At the ωB97M(2)//PBE0-D3(BJ) level, the gas-phase reaction MoCpMe(CO)3 + H2 → MoCpH(CO)3 + CH4 (remark: not checked against measurements) shows a ΔH$_{rxn}$ at 298 K of -91.0 kJ/mol.